DFT results

La₆PtS₂Se₃ (No. 2), neutral Pt(S) center, 36-atom supercell
functional: DFT-r2SCAN
electronic density of states near the Fermi level (within about 0.4 eV): 0.636 states/eV per atom

GePdTi (No. 157), Ru(Pd) center, 1/9 substitution
functional: DFT-PBEsol
remark: doubtful: the average over energy may be far from the value at the Fermi level itself, and can even change the other way
electronic density of states near the Fermi level (within about 0.4 eV): 0.647 states/eV per atom

Al₁₁Mn₆Tl (No. 38), middle pair
functional: DFT (LDA)
remark: not the ground state
electronic density of states near the Fermi level (within about 0.4 eV): 0.553 states/eV per atom
spin polarization near E_F: -33.98 %
net spin magnetization integrated over the cell: 25.94 μB
largest atomic spin magnetic moment: 2.608 μB

HfMoN₄Zr₂ (No. 156), neutral Zr(Hf) center, 32-atom supercell
functional: DFT-HSE06
electronic density of states near the Fermi level (within about 0.4 eV): 0.397 states/eV per atom

Heusler HfNi₂Sn, W(Hf) center, 1/8 substitution
functional: r2SCAN+SOC
electronic density of states near the Fermi level (within about 0.4 eV): 0.449 states/eV per atom

CrMoN₄W₂ (No. 187)
functional: AM05
electronic density of states near the Fermi level (within about 0.4 eV): 0.533 states/eV per atom

Ga₃GeSr₄ (No. 25), La(Sr) center (next to 5 Ga and 2 Ge), 1/16 substitution
functional: DFT-HSE06
electronic density of states near the Fermi level (within about 0.4 eV): 0.510 states/eV per atom

Ge₄HfNi₆ (No. 187), Cu(Ni) center (11-fold site), 1/18 substitution
functional: DFT-r2SCAN
electronic density of states near the Fermi level (within about 0.4 eV): 0.470 states/eV per atom